Relaxed structures from a DFT study of these cases:
- Mo(C6H6)2 adsorbed on amorphous MoO3 with 4.1 OH per nm² (a model of molybdenum's native oxide)
- the reaction Mo(C6H6)2 → C12H11Mo* + H* (by C-H scission, and then H2O leaves to the gas, taking the surface's OH with it) on amorphous MoO3 with 4.1 OH per nm² (a model of molybdenum's native oxide)
- the reaction Mo(C6H6)2 → Mo(C6H6)* + C6H6 on amorphous MoO3 with 4.1 OH per nm² (a model of molybdenum's native oxide)
- the reaction O-H* + Mo(C6H6)2 → O-Mo(C6H6)(C6H6·H)* on amorphous MoO3 with 4.1 OH per nm² (a model of molybdenum's native oxide)

They can include metastable forms and reference structures, such as a clean host or a free molecule. Learned potentials proposed many of the starting structures, and made any amorphous part.

A slab (C6H12Mo25O75), relaxed in r2SCAN+rVV10 with the first 43 atoms held:
118
Lattice="13 0 0 -6.5 11.2583 0 0 0 32.5" pbc="T T F"
O -2.151 4.494 6
O -0.95 9.185 7.229
O 8.567 1.091 7.396
Mo -2.117 4.834 7.626
O -1.539 6.527 7.747
O 6.435 5.624 7.984
O 9.152 5.327 8.115
O -0.499 4.087 8.322
O 10.257 3.019 8.43
O 5.813 8.746 8.506
O 2.169 2.164 8.592
O 3.189 4.625 8.637
Mo -1.074 8.255 8.609
O 0.763 7.199 8.722
Mo 8.963 1.84 8.828
O 2.924 8.847 8.979
O 7.749 3.328 9.081
Mo 7.602 5.463 9.164
O -2.623 8.65 9.317
O 4.824 2.537 9.488
Mo 2.947 3.269 9.6
O 0.022 9.267 9.84
O 9.829 0.616 9.915
O -0.38 1.605 9.937
O 7.693 7.056 9.885
Mo 1.635 8.255 9.87
Mo -0.291 3.282 9.985
O -5.095 9.765 10.029
O 7.378 1.193 10.089
Mo 6.277 8.704 10.109
O -2.503 11.09 10.23
Mo 6.331 2.698 10.397
O 1.331 3.843 10.587
O 6.424 4.612 10.554
O -1.199 6.78 10.633
O 5.244 7.024 10.683
O 5.21 9.742 10.908
Mo -3.538 9.984 10.949
O 9.081 5.018 10.977
O -1.529 3.874 11.064
O 2.178 7.141 11.236
O 3.85 4.557 11.278
O 2.118 9.838 11.312
O 3.047 2.055 11.462
Mo 9.022 0.258 11.622
O 9.09 2.449 11.674
Mo 4.919 5.753 11.882
O -2.686 8.598 11.984
O 5.978 2.436 12.052
Mo 9.671 4.03 12.269
Mo -1.499 7.244 12.26
O 7.241 8.231 12.301
O -4.086 10.896 12.341
O 10.354 0.225 12.623
O 0.2 7.73 12.769
O 7.574 0.531 12.86
O -2.16 5.782 12.943
O 0.845 2.068 12.967
O 6.091 5.183 13.104
O 3.857 6.691 13.072
Mo 2.774 1.712 13.151
Mo 1.954 6.984 13.158
O 11.108 3.135 13.511
O 4.537 0.772 13.648
O 8.583 4.36 13.585
O 1.447 5.454 13.579
O 3.286 3.133 13.883
Mo 6.301 1.149 14.022
Mo 7.162 8.327 14.038
Mo -0.5 2.281 14.205
O -1.843 8.075 14.458
O 5.683 9.137 14.518
O 6.608 2.771 14.667
O 2.107 7.984 14.669
O -4.47 9.168 14.731
O 11.96 0.725 14.831
H 2.513 8.909 14.754
O 2.068 0.781 14.871
Mo 6.798 4.759 14.929
O 7.301 6.701 14.851
O 3.291 10.222 14.998
H -2.279 10.81 14.965
O 6.57 0.132 15.341
O 0.1 3.221 15.49
O 5.402 4.898 15.817
O -2.521 10.441 15.84
H -0.85 4.617 15.918
H 8.602 6.854 15.908
Mo 4.738 10.386 15.893
Mo -2.452 8.435 16.034
O -1.556 5.27 16.121
O 8.173 4.569 16.253
O -3.548 6.901 16.408
Mo -4.496 11.063 16.389
O 6.798 10.62 16.581
O 10.303 2.891 16.922
Mo 9.906 4.578 16.941
O 4.671 8.845 17.018
O -1.161 8.235 17.084
H 10.503 1.45 17.175
O 10.628 0.436 17.261
O -3.884 9.339 17.366
O 2.308 0.911 17.61
H -4.58 8.763 17.698
H 1.35 7.913 17.896
H 0.58 10.288 18.023
Mo 3.549 9.976 18.128
O 9.842 5.018 18.569
C 1.827 8.577 18.606
C 1.412 9.965 18.633
H 3.252 7.119 19.266
C 2.893 8.132 19.386
C 1.952 10.789 19.666
H 8.09 0.546 19.777
C 3.681 9.075 20.11
C 3.101 10.394 20.341
H 4.551 8.758 20.667
H 3.606 11.085 21.002

A slab (C12H18Mo25O75), relaxed in r2SCAN+rVV10 with the first 43 atoms held:
130
Lattice="13 0 0 -6.5 11.2583 0 0 0 32.5" pbc="T T F"
O -2.15 4.494 6
O -0.95 9.185 7.228
O 8.567 1.091 7.396
Mo -2.117 4.834 7.626
O -1.539 6.527 7.747
O 6.435 5.624 7.984
O 9.152 5.327 8.115
O -0.499 4.086 8.322
O 10.257 3.019 8.43
O 5.812 8.746 8.506
O 2.169 2.164 8.592
O 3.189 4.625 8.637
Mo -1.074 8.255 8.609
O 0.763 7.199 8.722
Mo 8.962 1.84 8.828
O 2.924 8.847 8.979
O 7.749 3.328 9.081
Mo 7.602 5.463 9.164
O -2.623 8.65 9.317
O 4.824 2.537 9.488
Mo 2.947 3.269 9.6
O 0.022 9.267 9.84
O 9.829 0.616 9.915
O -0.38 1.605 9.936
O 7.693 7.056 9.885
Mo 1.635 8.255 9.87
Mo -0.29 3.282 9.985
O -5.095 9.765 10.029
O 7.378 1.193 10.089
Mo 6.277 8.704 10.109
O -2.503 11.09 10.23
Mo 6.331 2.698 10.397
O 1.331 3.843 10.587
O 6.424 4.612 10.554
O -1.199 6.78 10.633
O 5.244 7.024 10.683
O 5.21 9.742 10.908
Mo -3.538 9.984 10.949
O 9.081 5.018 10.977
O -1.529 3.874 11.064
O 2.178 7.141 11.236
O 3.85 4.557 11.278
O 2.118 9.838 11.312
O 3.021 2.066 11.495
Mo 9.036 0.261 11.636
O 9.147 2.435 11.66
Mo 4.931 5.741 11.869
O -2.652 8.624 11.991
O 5.968 2.462 12.057
Mo 9.721 4.034 12.241
O 7.387 8.236 12.209
Mo -1.49 7.243 12.262
O -4.097 10.895 12.345
O 10.35 0.202 12.666
O 0.188 7.734 12.751
O 7.581 0.61 12.866
O 0.792 1.933 13.04
O -2.171 5.772 12.952
O 3.823 6.642 13.072
Mo 1.934 6.905 13.135
Mo 2.746 1.67 13.17
O 6.032 5.173 13.216
O 1.388 5.36 13.465
O 11.126 3.09 13.561
O 8.556 4.287 13.565
O 4.525 0.765 13.651
Mo 7.334 8.345 13.946
Mo 6.28 1.19 14.022
O 3.204 3.089 13.956
Mo -0.536 2.189 14.284
O 5.823 9.141 14.377
O -1.76 8.047 14.469
O 6.507 2.857 14.69
O 7.495 6.71 14.714
O 2.034 7.874 14.703
O -4.313 9.174 14.683
Mo 7.047 4.721 14.771
H 2.437 8.785 14.788
O 2.099 0.706 14.922
O 11.881 0.655 15.006
H -2.204 10.768 15.021
O 3.339 10.039 15.098
O 6.6 0.229 15.36
O 0.148 3.138 15.519
H 2.815 5.648 15.545
H 8.75 6.801 15.824
Mo 4.837 10.225 15.87
O -2.425 10.401 15.901
H -0.729 4.537 16.001
O 5.633 5.351 15.989
Mo -2.337 8.379 16.061
O 8.251 4.554 16.217
O -1.417 5.199 16.233
O -3.435 6.831 16.382
Mo -4.435 10.932 16.395
H 3.589 3.518 16.52
O 6.904 10.335 16.536
C 2.746 5.503 16.617
O 4.742 8.313 16.715
O 10.351 2.83 16.954
Mo 10.005 4.502 16.969
Mo 4.786 6.571 17.021
H 1.735 7.376 17.009
C 3.074 4.233 17.149
O -1.043 8.139 17.095
H 10.81 0.831 17.436
C 2.032 6.422 17.426
O -3.785 9.225 17.376
O 4.405 11.12 17.469
O 2.274 0.765 17.662
H -4.505 8.645 17.659
C 2.644 3.878 18.419
H 6.527 5.17 18.466
O 9.875 4.952 18.598
C 1.611 6.048 18.696
C 6.189 6.173 18.716
H 2.848 2.881 18.788
H 8.233 6.883 18.776
C 7.203 7.153 18.987
C 1.899 4.776 19.183
C 4.854 6.353 19.241
H 1.021 6.74 19.283
H 4.232 5.507 19.515
C 6.868 8.341 19.568
C 4.563 7.634 19.825
H 7.628 9.082 19.784
C 5.52 8.6 19.944
H 1.53 4.476 20.156
H 3.56 7.814 20.195
H 5.264 9.559 20.375

A slab (C12H18Mo25O75), relaxed in r2SCAN+rVV10 with the first 43 atoms held:
130
Lattice="13 0 0 -6.5 11.2583 0 0 0 32.5" pbc="T T F"
O -2.15 4.494 6
O -0.95 9.185 7.228
O 8.567 1.091 7.396
Mo -2.117 4.834 7.626
O -1.539 6.527 7.747
O 6.435 5.624 7.984
O 9.152 5.327 8.115
O -0.499 4.086 8.322
O 10.257 3.019 8.43
O 5.812 8.746 8.506
O 2.169 2.164 8.592
O 3.189 4.625 8.637
Mo -1.074 8.255 8.609
O 0.763 7.199 8.722
Mo 8.962 1.84 8.828
O 2.924 8.847 8.979
O 7.749 3.328 9.081
Mo 7.602 5.463 9.164
O -2.623 8.65 9.317
O 4.824 2.537 9.488
Mo 2.947 3.269 9.6
O 0.022 9.267 9.84
O 9.829 0.616 9.915
O -0.38 1.605 9.936
O 7.693 7.056 9.885
Mo 1.635 8.255 9.87
Mo -0.29 3.282 9.985
O -5.095 9.765 10.029
O 7.378 1.193 10.089
Mo 6.277 8.704 10.109
O -2.503 11.09 10.23
Mo 6.331 2.698 10.397
O 1.331 3.843 10.587
O 6.424 4.612 10.554
O -1.199 6.78 10.633
O 5.244 7.024 10.683
O 5.21 9.742 10.908
Mo -3.538 9.984 10.949
O 9.081 5.018 10.977
O -1.529 3.874 11.064
O 2.178 7.141 11.236
O 3.85 4.557 11.278
O 2.118 9.838 11.312
O 3.011 2.058 11.468
Mo 9.022 0.253 11.625
O 9.125 2.446 11.641
Mo 4.845 5.799 11.92
O -2.658 8.618 11.978
O 5.972 2.465 12.06
Mo 9.717 4.021 12.232
O 7.394 8.261 12.211
Mo -1.501 7.244 12.262
O -4.09 10.892 12.346
O 10.334 0.213 12.658
O 7.566 0.599 12.853
O -2.19 5.782 12.943
O 0.174 7.7 12.857
O 0.771 1.932 12.986
O 1.259 5.07 13.092
Mo 1.797 6.635 13.065
Mo 2.716 1.687 13.151
O 6.027 5.239 13.151
O 3.754 6.627 13.167
O 11.103 3.085 13.521
O 4.538 0.783 13.628
O 8.575 4.297 13.569
O 3.198 3.108 13.913
Mo 7.329 8.371 13.947
Mo 6.276 1.22 13.997
Mo -0.559 2.172 14.239
O -1.82 8.108 14.413
O 5.83 9.165 14.383
O 6.498 2.898 14.669
O 7.459 6.737 14.738
O -4.323 9.193 14.702
Mo 7.06 4.734 14.761
O 2.093 0.752 14.875
O 11.846 0.65 14.956
H -2.232 10.854 14.952
O 1.616 7.211 15.083
O 3.331 9.912 15.124
O 6.594 0.273 15.343
H 0.775 7.555 15.429
O 0.125 3.135 15.463
H -0.732 4.606 15.816
H 8.73 6.88 15.848
O -2.426 10.482 15.839
H 2.157 6.919 15.854
Mo 4.793 10.225 15.875
O -1.428 5.277 15.995
O 5.582 5.334 16.03
Mo -2.362 8.478 16.007
O 8.24 4.634 16.23
O -3.433 6.916 16.37
Mo -4.427 11.037 16.4
O 6.923 10.465 16.548
O 10.389 2.909 16.797
Mo 10.049 4.579 16.847
O 4.957 8.464 16.885
H 3.436 4.108 16.991
O -1.005 8.239 16.968
Mo 5.181 6.702 17.104
H 10.741 0.895 17.356
C 2.784 4.857 17.429
O -3.742 9.344 17.377
O 4.328 11.188 17.431
C 3.21 6.194 17.546
O 2.285 0.917 17.62
H -4.444 8.787 17.744
H 1.237 3.433 17.801
C 1.532 4.471 17.893
C 2.321 7.133 18.103
H 2.617 8.173 18.198
H 7.063 5.296 18.348
O 10.054 5.009 18.487
C 0.675 5.404 18.471
C 1.066 6.733 18.558
C 6.652 6.232 18.72
H -0.295 5.1 18.845
H 8.631 7.095 18.842
H 0.397 7.471 18.982
C 7.586 7.259 19.082
C 5.324 6.237 19.287
H 4.775 5.316 19.455
C 7.166 8.348 19.791
C 4.944 7.405 20.031
H -5.132 9.123 20.074
C 5.813 8.441 20.222
H 3.951 7.44 20.46
H 5.491 9.318 20.768

A slab (C12H18Mo25O75), relaxed in r2SCAN+rVV10 with the first 43 atoms held:
130
Lattice="13 0 0 -6.5 11.2583 0 0 0 32.5" pbc="T T F"
O -2.15 4.494 6
O -0.95 9.185 7.228
O 8.567 1.091 7.396
Mo -2.117 4.834 7.626
O -1.539 6.527 7.747
O 6.435 5.624 7.984
O 9.152 5.327 8.115
O -0.499 4.086 8.322
O 10.257 3.019 8.43
O 5.812 8.746 8.506
O 2.169 2.164 8.592
O 3.189 4.625 8.637
Mo -1.074 8.255 8.609
O 0.763 7.199 8.722
Mo 8.962 1.84 8.828
O 2.924 8.847 8.979
O 7.749 3.328 9.081
Mo 7.602 5.463 9.164
O -2.623 8.65 9.317
O 4.824 2.537 9.488
Mo 2.947 3.269 9.6
O 0.022 9.267 9.84
O 9.829 0.616 9.915
O -0.38 1.605 9.936
O 7.693 7.056 9.885
Mo 1.635 8.255 9.87
Mo -0.29 3.282 9.985
O -5.095 9.765 10.029
O 7.378 1.193 10.089
Mo 6.277 8.704 10.109
O -2.503 11.09 10.23
Mo 6.331 2.698 10.397
O 1.331 3.843 10.587
O 6.424 4.612 10.554
O -1.199 6.78 10.633
O 5.244 7.024 10.683
O 5.21 9.742 10.908
Mo -3.538 9.984 10.949
O 9.081 5.018 10.977
O -1.529 3.874 11.064
O 2.178 7.141 11.236
O 3.85 4.557 11.278
O 2.118 9.838 11.312
O 3.014 2.045 11.455
Mo 9.018 0.251 11.612
O 9.106 2.45 11.681
Mo 4.874 5.783 11.897
O -2.617 8.661 11.99
O 5.973 2.438 12.058
O 7.36 8.263 12.237
Mo 9.692 4.039 12.257
Mo -1.516 7.208 12.269
O -4.104 10.903 12.35
O 10.319 0.204 12.664
O 7.537 0.53 12.859
O -2.235 5.748 12.947
O 0.117 7.508 12.932
O 0.798 1.988 13.006
Mo 2.72 1.653 13.123
O 6.1 5.17 13.051
O 1.375 5.072 13.185
Mo 1.917 6.649 13.203
O 3.908 6.631 13.2
O 11.092 3.085 13.534
H 1.301 9.288 13.486
O 4.53 0.724 13.621
O 8.568 4.32 13.616
O 2.085 8.785 13.73
O 3.295 3.037 13.898
Mo 6.257 1.191 13.993
Mo 7.222 8.417 13.961
H 2.676 9.398 14.233
Mo -0.53 2.258 14.263
O 5.766 9.353 14.317
O -1.862 8.082 14.496
O 6.477 2.871 14.655
O -4.393 9.167 14.727
Mo 6.974 4.737 14.751
O 7.252 6.779 14.751
O 2.055 0.75 14.894
H -2.274 10.819 15.01
O 11.924 0.771 15.056
O 3.271 10.44 15.219
O 6.57 0.241 15.344
H 2.596 4.372 15.385
O 0.088 3.275 15.482
C 2.121 6.491 15.461
O 5.272 5.298 15.718
H -0.903 4.637 15.906
H 8.542 6.895 15.874
Mo 4.805 10.316 15.926
O -2.5 10.463 15.895
C 2.256 5.178 16.023
O -1.603 5.287 16.134
Mo -2.49 8.437 16.057
H 1.639 8.517 16.093
O 8.047 4.667 16.295
Mo 4.26 6.66 16.256
O -3.623 6.916 16.397
C 1.718 7.482 16.404
Mo -4.476 11.045 16.412
O 4.666 8.425 16.457
O 6.87 10.432 16.552
O 10.188 2.931 16.934
Mo 9.854 4.602 16.953
O -1.238 8.2 17.143
C 1.817 4.853 17.312
O -3.875 9.345 17.422
O 2.21 0.937 17.627
H 10.817 0.855 17.56
H 1.858 3.817 17.631
O 4.454 11.151 17.59
C 1.314 7.156 17.699
H -4.622 8.787 17.667
C 1.308 5.837 18.146
H 6.465 5.14 18.156
H 0.958 7.95 18.343
C 6.084 6.088 18.515
O 9.811 5.06 18.584
H 4.035 5.406 18.656
C 4.699 6.264 18.708
H 8.03 6.94 18.716
C 6.965 7.115 18.823
H 0.929 5.591 19.13
C 4.228 7.476 19.248
C 6.475 8.323 19.32
H 3.172 7.599 19.445
C 5.112 8.506 19.529
H 7.161 9.126 19.571
H 4.744 9.449 19.908

A slab (C12H18Mo25O75), relaxed in r2SCAN+rVV10 with the first 43 atoms held:
130
Lattice="13 0 0 -6.5 11.2583 0 0 0 32.5" pbc="T T F"
O -2.15 4.494 6
O -0.95 9.185 7.228
O 8.567 1.091 7.396
Mo -2.117 4.834 7.626
O -1.539 6.527 7.747
O 6.435 5.624 7.984
O 9.152 5.327 8.115
O -0.499 4.086 8.322
O 10.257 3.019 8.43
O 5.812 8.746 8.506
O 2.169 2.164 8.592
O 3.189 4.625 8.637
Mo -1.074 8.255 8.609
O 0.763 7.199 8.722
Mo 8.962 1.84 8.828
O 2.924 8.847 8.979
O 7.749 3.328 9.081
Mo 7.602 5.463 9.164
O -2.623 8.65 9.317
O 4.824 2.537 9.488
Mo 2.947 3.269 9.6
O 0.022 9.267 9.84
O 9.829 0.616 9.915
O -0.38 1.605 9.936
O 7.693 7.056 9.885
Mo 1.635 8.255 9.87
Mo -0.29 3.282 9.985
O -5.095 9.765 10.029
O 7.378 1.193 10.089
Mo 6.277 8.704 10.109
O -2.503 11.09 10.23
Mo 6.331 2.698 10.397
O 1.331 3.843 10.587
O 6.424 4.612 10.554
O -1.199 6.78 10.633
O 5.244 7.024 10.683
O 5.21 9.742 10.908
Mo -3.538 9.984 10.949
O 9.081 5.018 10.977
O -1.529 3.874 11.064
O 2.178 7.141 11.236
O 3.85 4.557 11.278
O 2.118 9.838 11.312
O 3.026 2.046 11.468
Mo 9.017 0.294 11.621
O 9.114 2.448 11.651
Mo 4.914 5.756 11.877
O -2.604 8.661 11.989
O 5.965 2.46 12.056
O 7.384 8.295 12.233
Mo 9.675 4.042 12.272
Mo -1.517 7.197 12.271
O -4.096 10.9 12.355
O 10.312 0.215 12.671
H 2.329 9.163 12.722
O 7.581 0.622 12.873
O -2.24 5.734 12.945
O 0.124 7.459 12.934
O 6.221 5.198 13.03
Mo 2.756 1.643 13.139
O 0.83 1.96 13.053
O 3.905 6.512 13.143
O 1.403 4.998 13.165
Mo 1.889 6.596 13.183
O 11.092 3.041 13.529
O 4.564 0.722 13.62
O 8.555 4.299 13.615
O 2.34 8.692 13.589
O 3.326 3.033 13.908
Mo 6.272 1.244 14.016
Mo 7.3 8.45 13.965
H 2.815 9.264 14.234
Mo -0.529 2.216 14.278
O 5.83 9.35 14.374
O -1.855 8.012 14.48
O 6.38 2.943 14.66
O 7.344 6.826 14.748
O -4.316 9.198 14.733
Mo 6.855 4.822 14.794
O 2.154 0.727 14.93
O 11.977 0.71 15.045
H -2.173 10.742 15.009
H 2.455 4.36 15.308
O 3.404 10.325 15.262
O 6.623 0.343 15.389
C 2.024 6.485 15.37
O 0.067 3.232 15.516
O 5.375 5.489 15.674
C 2.339 5.224 15.947
H 8.626 6.882 15.853
H 1.854 8.598 15.893
O -2.382 10.397 15.901
H -0.874 4.539 15.978
Mo 4.909 10.193 16.045
Mo -2.386 8.373 16.073
O 8.023 4.663 16.207
O -1.562 5.205 16.22
C 2.029 7.599 16.265
O -3.562 6.866 16.414
Mo -4.36 11.005 16.432
Mo 4.056 6.593 16.547
O 4.831 8.491 16.621
O 6.971 10.434 16.613
O 10.102 2.874 16.844
Mo 9.839 4.556 16.928
O -1.081 8.086 17.081
C 2.608 5.062 17.336
O -3.733 9.295 17.441
H 10.697 0.836 17.48
H 6.478 6.726 17.592
O 4.544 11.191 17.588
O 2.385 0.875 17.654
H 2.869 4.089 17.731
C 2.157 7.436 17.675
H -4.431 8.735 17.795
H 6.043 4.332 18.036
C 2.467 6.184 18.203
H 2.11 8.305 18.318
C 5.916 6.435 18.475
O 9.746 4.928 18.571
C 5.723 5.077 18.754
H 5.684 8.457 19.185
H 2.675 6.076 19.259
C 5.538 7.407 19.412
C 5.153 4.695 19.963
H 5.004 3.645 20.182
C 4.982 7.018 20.619
C 4.794 5.663 20.894
H 4.696 7.764 21.35
H 4.362 5.362 21.842

A slab (C12H18Mo25O75), relaxed in r2SCAN+rVV10 with the first 43 atoms held:
130
Lattice="13 0 0 -6.5 11.2583 0 0 0 32.5" pbc="T T F"
O -2.151 4.494 6
O -0.95 9.185 7.229
O 8.567 1.091 7.396
Mo -2.117 4.834 7.626
O -1.539 6.527 7.747
O 6.435 5.624 7.984
O 9.152 5.327 8.115
O -0.499 4.087 8.322
O 10.257 3.019 8.43
O 5.813 8.746 8.506
O 2.169 2.164 8.592
O 3.189 4.625 8.637
Mo -1.074 8.255 8.609
O 0.763 7.199 8.722
Mo 8.963 1.84 8.828
O 2.924 8.847 8.979
O 7.749 3.328 9.081
Mo 7.602 5.463 9.164
O -2.623 8.65 9.317
O 4.824 2.537 9.488
Mo 2.947 3.269 9.6
O 0.022 9.267 9.84
O 9.829 0.616 9.915
O -0.38 1.605 9.937
O 7.693 7.056 9.885
Mo 1.635 8.255 9.87
Mo -0.291 3.282 9.985
O -5.095 9.765 10.029
O 7.378 1.193 10.089
Mo 6.277 8.704 10.109
O -2.503 11.09 10.23
Mo 6.331 2.698 10.397
O 1.331 3.843 10.587
O 6.424 4.612 10.554
O -1.199 6.78 10.633
O 5.244 7.024 10.683
O 5.21 9.742 10.908
Mo -3.538 9.984 10.949
O 9.081 5.018 10.977
O -1.529 3.874 11.064
O 2.178 7.141 11.236
O 3.85 4.557 11.278
O 2.118 9.838 11.312
O 2.983 2.052 11.421
Mo 9.05 0.245 11.631
O 9.116 2.439 11.69
Mo 4.892 5.773 11.895
O -2.702 8.586 12.007
O 6.012 2.464 12.064
Mo 9.677 4.04 12.275
Mo -1.512 7.213 12.26
O -4.109 10.899 12.333
O 7.184 8.325 12.395
O 10.343 0.166 12.684
O 0.138 7.753 12.759
O 7.588 0.534 12.882
O -2.126 5.7 12.93
Mo 2.76 1.72 13.116
O 6.123 5.168 13.073
O 3.899 6.677 13.093
O 0.845 1.978 13.175
Mo 1.956 7.108 13.221
O 4.578 0.797 13.391
O 11.066 3.021 13.572
O 8.587 4.359 13.601
O 3.318 3.136 13.826
Mo 6.242 1.179 13.913
O 1.465 5.665 13.94
Mo 7.193 8.397 14.128
Mo -0.568 2.213 14.358
O 2.209 8.305 14.408
O -1.839 7.817 14.522
O 6.511 2.794 14.629
O 7.27 6.728 14.849
O -4.362 9.147 14.785
O 5.777 9.266 14.75
O 2.443 0.74 14.91
Mo 6.736 4.751 14.883
O 11.942 0.695 15.073
O 6.356 0.162 15.306
H 3.131 9.471 15.26
O -0.056 3.205 15.656
H -1.341 10.661 15.705
O 5.35 4.962 15.774
H 8.545 6.788 15.881
O 3.436 10.13 15.921
O -2.204 10.189 15.966
Mo -2.367 8.235 16.104
O 8.006 4.539 16.246
H -1.033 4.397 16.28
O -3.635 6.763 16.44
Mo -4.06 11.04 16.405
Mo 5.225 10.267 16.486
O -1.663 5.065 16.65
O -5.795 10.849 16.7
H 8.083 0.385 16.818
O -1.103 7.864 17.13
Mo 9.586 4.752 17.207
H 7.133 2.621 17.352
O -3.782 9.206 17.393
O 9.958 2.912 17.473
O 5.502 8.939 17.482
O 2.972 0.847 17.604
H -4.594 8.726 17.596
O 11.131 0.251 17.74
C 8.026 0.741 17.84
H 6.052 1.554 18.214
C 7.102 1.885 18.157
H 1.211 2.32 18.234
Mo 10.089 1.463 18.611
H -0.665 3.876 18.593
H 2.355 10.152 18.607
O 9.238 5.193 18.795
C 1.987 11.144 18.848
C 0.456 2.086 18.973
C -0.609 2.958 19.166
C 7.543 2.509 19.447
H 1.397 0.254 19.567
C 0.556 0.916 19.722
H 7.274 3.538 19.652
C 8.726 0.46 20.122
C 11.41 2.692 20.147
C 8.256 1.813 20.367
H 10.716 3.472 20.443
C 12.573 0.604 20.652
C 11.506 1.48 20.873
H 2.623 11.124 20.933
H 6.134 10.945 21.224
H 8.534 2.29 21.301
H 10.815 1.289 21.684

A slab (C12H18Mo25O75), relaxed in r2SCAN+rVV10 with the first 43 atoms held:
130
Lattice="13 0 0 -6.5 11.2583 0 0 0 32.5" pbc="T T F"
O -2.151 4.494 6
O -0.95 9.185 7.229
O 8.567 1.091 7.396
Mo -2.117 4.834 7.626
O -1.539 6.527 7.747
O 6.435 5.624 7.984
O 9.152 5.327 8.115
O -0.499 4.087 8.322
O 10.257 3.019 8.43
O 5.813 8.746 8.506
O 2.169 2.164 8.592
O 3.189 4.625 8.637
Mo -1.074 8.255 8.609
O 0.763 7.199 8.722
Mo 8.963 1.84 8.828
O 2.924 8.847 8.979
O 7.749 3.328 9.081
Mo 7.602 5.463 9.164
O -2.623 8.65 9.317
O 4.824 2.537 9.488
Mo 2.947 3.269 9.6
O 0.022 9.267 9.84
O 9.829 0.616 9.915
O -0.38 1.605 9.937
O 7.693 7.056 9.885
Mo 1.635 8.255 9.87
Mo -0.291 3.282 9.985
O -5.095 9.765 10.029
O 7.378 1.193 10.089
Mo 6.277 8.704 10.109
O -2.503 11.09 10.23
Mo 6.331 2.698 10.397
O 1.331 3.843 10.587
O 6.424 4.612 10.554
O -1.199 6.78 10.633
O 5.244 7.024 10.683
O 5.21 9.742 10.908
Mo -3.538 9.984 10.949
O 9.081 5.018 10.977
O -1.529 3.874 11.064
O 2.178 7.141 11.236
O 3.85 4.557 11.278
O 2.118 9.838 11.312
O 2.956 2.043 11.423
Mo 9.055 0.244 11.63
O 9.122 2.444 11.691
Mo 4.886 5.778 11.894
O -2.7 8.581 12.011
O 6.026 2.484 12.067
Mo 9.678 4.043 12.278
Mo -1.51 7.212 12.261
O -4.107 10.887 12.339
O 7.205 8.306 12.374
O 10.35 0.172 12.682
O 0.136 7.769 12.757
O 7.598 0.547 12.871
O -2.117 5.693 12.93
Mo 2.752 1.716 13.124
O 6.123 5.161 13.057
O 3.904 6.688 13.094
O 0.825 1.886 13.235
Mo 1.969 7.173 13.225
O 4.596 0.824 13.345
O 11.065 2.986 13.578
O 8.596 4.361 13.614
O 3.273 3.158 13.81
Mo 6.248 1.189 13.9
O 1.49 5.777 14.039
Mo 7.218 8.39 14.106
O 2.253 8.437 14.331
Mo -0.603 2.158 14.392
O 6.523 2.79 14.642
O -1.831 7.795 14.555
O 5.822 9.306 14.708
O -4.328 9.111 14.759
O 2.574 0.745 14.916
Mo 6.706 4.77 14.876
O 7.25 6.722 14.856
O 11.859 0.678 15.166
O 6.361 0.139 15.267
H 3.245 9.371 15.417
O -0.069 3.188 15.654
O 5.302 4.957 15.739
H -1.313 10.609 15.695
H 8.489 6.787 15.924
O -2.164 10.156 16.011
H -1.034 4.396 16.113
Mo -2.403 8.204 16.123
O 3.565 9.889 16.184
O 7.973 4.524 16.303
O -1.711 5.049 16.444
O -3.677 6.75 16.459
Mo 5.395 10.189 16.526
Mo -3.962 11.104 16.451
H 8.163 0.037 16.719
O -5.704 11.03 16.714
H 7.196 2.319 17.068
Mo 9.613 4.668 17.125
O -1.176 7.801 17.184
O 9.953 2.862 17.319
O 5.969 8.884 17.43
O -3.83 9.239 17.374
H -4.689 8.827 17.548
O 3.129 0.915 17.619
C 8.095 0.482 17.703
O 11.294 0.129 17.931
C 7.153 1.639 17.92
H 6.105 1.306 17.982
H 1.318 2.375 18.197
H -0.64 3.858 18.435
Mo 10.085 1.347 18.488
H 2.449 9.987 18.624
O 9.42 5.126 18.737
C 2.038 10.976 18.791
C 0.575 2.168 18.955
C -0.535 2.994 19.08
C 7.56 2.358 19.173
H 7.273 3.396 19.296
H 1.601 0.442 19.696
C 0.731 1.077 19.803
C 8.753 0.385 20.022
C -1.503 2.734 20.063
C 8.254 1.743 20.165
H 10.713 3.462 20.246
C -0.221 0.805 20.78
C 11.667 1.628 20.918
H 2.671 11.126 20.874
H 8.503 2.291 21.067
H 6.404 11.212 21.438
H 10.955 1.452 21.716
